Relaxed structures from a DFT study of one H2O molecule on free-standing graphene with a trivacancy

They can include metastable forms, forms that only their symmetry keeps from distorting, and reference structures, such as a clean host or a free molecule. Many lattices were held, and may come from another functional. Learned potentials proposed many of the starting structures, and made any amorphous part.

A sheet (69 C, 2 H and 1 O atoms, net moment 1 μB), relaxed in r2SCAN+rVV10:
72
Lattice="14.7365 0 0 -7.3683 12.7622 0 0 0 14" pbc="T T F"
C 4.894 0.121 5.59
C 7.355 0.132 5.591
C 9.814 0.122 5.591
C 2.388 1.375 5.585
C 12.322 1.379 5.59
C 4.892 1.534 5.588
C 9.819 1.534 5.591
C -0.012 1.613 5.594
C 7.355 1.56 5.591
C -1.242 2.196 5.591
C 1.216 2.196 5.587
C 3.632 2.172 5.586
C 11.076 2.174 5.59
C 6.123 2.267 5.589
C 8.585 2.268 5.591
C -1.249 3.642 5.59
C 1.226 3.642 5.587
C 3.66 3.635 5.586
C 11.051 3.637 5.591
C 6.13 3.695 5.588
C 8.581 3.696 5.59
C -0.013 4.341 5.588
C -2.475 4.367 5.591
C 2.448 4.366 5.586
C 4.891 4.39 5.587
C 7.355 4.424 5.589
C 9.818 4.391 5.59
C -2.481 5.799 5.591
C -0.012 5.773 5.589
C 2.457 5.798 5.587
C 4.914 5.843 5.586
C 9.799 5.843 5.59
C 7.356 5.873 5.588
C -3.709 6.539 5.591
C -1.24 6.488 5.591
C 1.215 6.488 5.588
C 3.683 6.538 5.587
C 6.142 6.604 5.587
C 8.568 6.606 5.589
C -1.236 7.91 5.591
C 1.215 7.911 5.589
C -3.713 7.974 5.592
C 3.688 7.973 5.587
C 6.159 8.081 5.587
C 8.554 8.081 5.589
C -2.463 8.63 5.592
C -0.012 8.62 5.591
C 2.437 8.629 5.589
C -4.938 8.739 5.591
C 4.912 8.738 5.587
C 7.355 8.898 5.587
C -2.442 10.045 5.592
C -0.012 10.048 5.591
C 2.42 10.045 5.59
C -4.916 10.172 5.592
C 4.895 10.17 5.587
C 7.355 10.54 5.585
C -3.637 10.752 5.591
C -1.224 10.761 5.592
C 1.2 10.761 5.591
C 3.613 10.752 5.589
C -5.989 11.142 5.589
C 5.969 11.129 5.586
C -3.691 12.153 5.589
C -1.236 12.179 5.591
C 1.211 12.18 5.591
C 3.665 12.155 5.59
C -5.006 12.662 5.585
C 4.974 12.669 5.589
H 0.006 0.706 7.762
H -6.718 12.094 7.889
O 0.247 0.035 8.415

A sheet (69 C, 2 H and 1 O atoms, net moment 1 μB), relaxed in r2SCAN+rVV10:
72
Lattice="14.7365 0 0 -7.3683 12.7622 0 0 0 14" pbc="T T F"
O 0.036 0.422 6.152
H 5.597 12.484 6.16
C 12.117 0.209 6.605
C -0.03 1.56 6.656
C 12.199 1.6 6.784
C -1.288 2.295 6.788
C -1.254 3.678 7.048
C 3.647 12.235 7.035
C 1.188 2.199 7.141
C 11.001 2.301 7.093
C 9.792 0.168 7.238
C 9.784 1.585 7.222
C 1.214 3.625 7.232
C 11.022 3.711 7.204
C -2.476 4.403 7.175
C -0.005 4.367 7.168
C 9.799 4.42 7.333
C -2.456 5.815 7.29
C 0.013 5.781 7.272
C -1.212 6.504 7.308
C 1.245 6.503 7.338
C 2.499 10.086 7.336
C 3.715 10.813 7.258
C 7.355 0.142 7.442
C 2.334 1.367 7.354
C 7.338 1.564 7.436
C 3.602 2.159 7.441
C 8.56 2.286 7.356
C 3.641 3.616 7.417
C 8.569 3.707 7.379
C 2.438 4.353 7.358
C 4.881 4.37 7.446
C 7.344 4.412 7.438
C 2.465 5.788 7.365
C 4.915 5.815 7.434
C 7.365 5.84 7.444
C 9.816 5.838 7.382
C -3.681 6.532 7.37
C 3.695 6.523 7.397
C 8.594 6.558 7.428
C -3.663 7.949 7.43
C -1.195 7.918 7.381
C 1.261 7.93 7.371
C 3.719 7.955 7.384
C 8.618 7.991 7.448
C -2.417 8.624 7.433
C 0.035 8.637 7.386
C 2.49 8.656 7.378
C 4.95 8.694 7.411
C 0.041 10.06 7.409
C 4.974 10.128 7.42
C 1.255 10.784 7.362
C 1.219 12.205 7.373
C -5.005 12.636 7.447
C 4.894 0.11 7.494
C 4.868 1.523 7.488
C 6.101 2.259 7.475
C 6.114 3.681 7.461
C 6.151 6.563 7.452
C 6.188 8.013 7.451
C -4.886 8.678 7.467
C 7.433 8.761 7.457
C -2.397 10.039 7.477
C -4.854 10.105 7.496
C 7.484 10.255 7.514
C -3.595 10.731 7.503
C -1.184 10.764 7.461
C -5.941 10.99 7.5
C -3.691 12.134 7.501
C -1.23 12.179 7.477
C 6.203 10.825 7.608
H 6.163 11.875 7.848

A sheet (69 C, 2 H and 1 O atoms, net moment 1 μB), relaxed in r2SCAN+rVV10:
72
Lattice="14.7365 0 0 -7.3683 12.7622 0 0 0 14" pbc="T T F"
C 4.904 0.119 5.593
C 7.365 0.13 5.594
C 9.824 0.12 5.593
C 2.398 1.373 5.591
C 12.332 1.377 5.593
C 4.902 1.532 5.592
C 9.829 1.532 5.592
C -0.002 1.611 5.599
C 7.365 1.558 5.592
C -1.232 2.195 5.595
C 1.226 2.194 5.593
C 3.642 2.17 5.591
C 11.086 2.172 5.593
C 6.133 2.265 5.591
C 8.595 2.266 5.592
C -1.239 3.64 5.595
C 1.236 3.641 5.594
C 3.67 3.633 5.591
C 11.061 3.635 5.593
C 6.14 3.693 5.591
C 8.591 3.694 5.592
C -0.003 4.339 5.595
C -2.465 4.365 5.594
C 2.458 4.365 5.593
C 4.901 4.388 5.591
C 7.365 4.422 5.591
C 9.828 4.39 5.593
C -2.471 5.797 5.595
C -0.002 5.771 5.595
C 2.467 5.796 5.593
C 4.924 5.841 5.591
C 9.809 5.841 5.593
C 7.366 5.871 5.591
C -3.699 6.537 5.595
C -1.23 6.486 5.596
C 1.225 6.486 5.594
C 3.693 6.536 5.592
C 6.152 6.602 5.591
C 8.578 6.604 5.592
C -1.226 7.908 5.596
C 1.225 7.909 5.595
C -3.702 7.972 5.595
C 3.698 7.971 5.593
C 6.169 8.079 5.591
C 8.564 8.079 5.592
C -2.452 8.628 5.596
C -0.002 8.618 5.596
C 2.447 8.627 5.594
C -4.928 8.738 5.595
C 4.923 8.736 5.592
C 7.365 8.896 5.591
C -2.432 10.043 5.596
C -0.002 10.046 5.596
C 2.43 10.043 5.594
C -4.906 10.17 5.596
C 4.905 10.169 5.591
C 7.366 10.539 5.589
C -3.627 10.75 5.596
C -1.214 10.759 5.596
C 1.21 10.76 5.595
C 3.623 10.75 5.593
C -5.979 11.141 5.593
C 5.979 11.128 5.59
C -3.681 12.151 5.593
C -1.226 12.177 5.594
C 1.221 12.178 5.594
C 3.675 12.153 5.592
C -4.996 12.66 5.59
C 4.984 12.667 5.591
H 0.046 0.696 7.74
H 7.796 11.995 7.907
O 0.145 0.006 8.411

A sheet (69 C, 2 H and 1 O atoms, net moment 1 μB), relaxed in r2SCAN+rVV10:
72
Lattice="14.7365 0 0 -7.3683 12.7622 0 0 0 14" pbc="T T F"
C 4.907 0.12 5.642
C 7.368 0.132 5.642
C 9.827 0.121 5.64
C 2.398 1.375 5.632
C 12.337 1.379 5.634
C 4.905 1.534 5.639
C 9.832 1.533 5.64
C 0 1.609 5.622
C 7.368 1.559 5.641
C -1.228 2.195 5.628
C 1.226 2.195 5.625
C 3.644 2.171 5.636
C 11.09 2.173 5.637
C 6.136 2.267 5.639
C 8.598 2.267 5.64
C -1.236 3.64 5.63
C 1.238 3.641 5.628
C 3.672 3.634 5.633
C 11.064 3.636 5.636
C 6.143 3.695 5.637
C 8.594 3.696 5.638
C 0 4.34 5.629
C -2.462 4.365 5.633
C 2.46 4.366 5.631
C 4.904 4.39 5.634
C 7.368 4.424 5.637
C 9.831 4.391 5.636
C -2.468 5.798 5.634
C 0.001 5.772 5.632
C 2.47 5.797 5.632
C 4.927 5.843 5.633
C 9.812 5.843 5.636
C 7.368 5.873 5.635
C -3.696 6.538 5.636
C -1.228 6.487 5.634
C 1.228 6.488 5.633
C 3.695 6.538 5.633
C 6.155 6.604 5.634
C 8.581 6.605 5.635
C -1.224 7.91 5.637
C 1.227 7.91 5.636
C -3.7 7.973 5.637
C 3.701 7.972 5.634
C 6.172 8.081 5.633
C 8.566 8.081 5.635
C -2.449 8.629 5.639
C 0 8.619 5.638
C 2.45 8.629 5.636
C -4.925 8.739 5.637
C 4.925 8.738 5.633
C 7.368 8.898 5.633
C -2.429 10.044 5.641
C 0.001 10.048 5.641
C 2.433 10.044 5.638
C -4.903 10.172 5.639
C 4.908 10.17 5.634
C 7.368 10.542 5.63
C -3.624 10.751 5.641
C -1.211 10.76 5.642
C 1.213 10.761 5.64
C 3.626 10.752 5.637
C -5.975 11.145 5.634
C 5.981 11.132 5.632
C -3.678 12.152 5.642
C -1.223 12.178 5.643
C 1.224 12.18 5.641
C 3.679 12.154 5.638
C -4.996 12.659 5.636
C 4.987 12.668 5.635
H 7.679 12.113 7.686
O 0.035 0.059 8.284
H 0.822 0.609 8.378
